We ran PBEsol on rescaled r2SCAN geometries on cleavage on the (10-10) plane of Zr (P63/mmc) (cut between atomic planes 1.87 Å apart) (remark: not checked against measurements; may be of another magnetic state) and found that its relaxed cleavage energy (sum over both faces, 1×1 cell) is 3.66 J/m², its sum of the unrelaxed surface energies of the two cleavage faces (γ1 + γ2) is 3.71 J/m² and its maximum traction under rigid separation (estimated at the r2SCAN peak-traction opening) is 17.7 GPa.
When an O atom (bonded to 2 In and 1 Ga; 2.86 Å from the defect) at an O vacancy (charge +2; the missing O was bonded to 2 In and 1 Ga; nearest metals In at 2.1 Å, In at 2.7 Å, Ga at 3.0 Å, Ga at 3.0 Å and Ga at 3.2 Å) in amorphous In-Ga oxide (In:Ga = 1:1) is calculated with r²SCAN (remark: such values missed their lab check; a learned potential made the glass; includes a lasting rearrangement of the glass), the C_Q(¹⁷O) is 5.80 MHz and the EFG tensor asymmetry is 0.32.
When the reaction Br* + H* → HBr(g) (recombinative desorption) at two top atoms that face each other across a trough (Ge-Br and Sn-H) on otherwise H-terminated Ge(110) (surface cell area 1.36 nm²) is calculated with rev-vdW-DF2//r2SCAN+rVV10 (remark: not checked against measurements), the ΔE_rxn (separated products) is 1.95 eV, the E_rxn, adsorbed final state, no desorption is 1.74 eV and the E_des of the gaseous product is 0.21 eV.
When the La_Ca defect in alpha-CaF₂ (M_tot = 1 μ_B at q = 0, M_tot = 0 μ_B at q = -1, metastable state at q = -1) is calculated with DD-r2SCAN (remark: a lower electronic state was found; such values missed their lab check), the Franck–Condon relaxation energy in charge state 0 after a vertical transition from charge state -1 is 1.46 eV, the SHR in charge state 0, from the geometry of charge state -1 is 35, the effective vibrational energy ħΩ of the charge 0 state along the 0/-1 configuration coordinate is 35 meV, the Franck–Condon relaxation energy in charge state -1 after a vertical transition from charge state 0 is 1.31 eV, the SHR in charge state -1, from the geometry of charge state 0 is 30 and the effective vibrational energy ħΩ of the charge -1 state along the 0/-1 configuration coordinate is 37 meV.
We ran a mean-field microkinetic model on rev-vdW-DF2 (worse than guessing on published processes) on thermal ALD of Rh on Rh(111) from Rh(CH2CHCH2)3, then CH3CH2OH (doses: 10 Pa for 2 s then 100 Pa for 10 s, with 5 s purges) (remark: this model missed its lab check; the precursor already loosens a ligand as it lands; the model has no sink for the precursor's carbon, so any that stays limits growth; no growth of Rh, with solid C favoured; that may be false, as this functional puts deposition too far uphill) and found that its net Rh atom uptake per ALD cycle at 400 °C is 0.00 atoms/nm².
We ran G0W0@ωB97X-D3(BJ)//ωB97X-D3(BJ) on gaseous Al(SiH3)Cl (name: chloro(silyl)aluminium) (remark: not checked against measurements) and found that its binding energy of occupied level 7, counted from the highest, with levels of like energy grouped is 14.4 eV, its binding energy of occupied level 8, counted from the highest, with levels of like energy grouped is 18.0 eV and its binding energy of occupied level 9, counted from the highest, with levels of like energy grouped is 24.7 eV.
We ran r2SCAN+rVV10 on an unsupported 2-cation-layer slab model of the rutile (P42/mnm) SnO₂ (101) surface (zero adsorbate coverage) (remark: not checked against measurements) and found that its surface energy γ (mean of both faces) is 1.8 J/m², its energy difference ΔE relative to the bulk tetragonal rutile (P42/mnm) phase is 1532.8 meV per cation and its absolute vacuum-level difference between the two surfaces is 0.00 eV.
When acetic acid adsorbed on bare tetragonal SrTiO3(001), SrO-ended (coverage 0.83 per nm², intact) is calculated with r2SCAN+rVV10 (remark: the real surface's reconstruction is left out; at best metastable, as a reacted form is lower in r2SCAN+rVV10), the adsorption energy (negative if bound) is -1.91 eV.